At the r2SCAN+D3(BJ)+SOC level, Rh substituting for Y in M'-YTaO4 (P2/c) (1 in 4) shows a substitutional energy of 9.47 eV. According to PBEsol, the Te(Se) defect (site 1 of 3) in a sheet of Hf₂SSe₃ (1 in 18) has a substitutional energy of 0.83 eV. At the PET-OMat-S (machine-learned potential) level, CoPt₂Ni (I4/mmm, tetragonal) shows a bulk modulus B_0 of 189 GPa. At the PET-MAD-S 1.6 (machine-learned potential) level, the (100) surface of Ti2Nb5Mo (I4/mmm) (9.1 Å film) shows an E_surf of 2.19 J/m2. At the PBEsol level, the (100) facet of Co₂Cu₅ (Immm, orthorhombic) (4.9 Å film) shows an E_surf of 2.13 J/m2. According to AM05, a neutral Au interstitial in Sr2Au3Zn4Al (P-4m2) (30-atom cell, from the pure elements) (remark: doubtful: it includes the strain energy of another functional's geometry) has a defect formation energy of 0.50 eV. According to r2SCAN+rVV10, TiCo₂Al₅ (I4/mmm, tetragonal) has a theoretical VBM–CBM gap of 0.00 eV. At the HSE06 level, the (010) facet of SrVO₃ (P2₁/m, monoclinic) (4.0 Å film) shows an E_surf of 0.58 J/m2.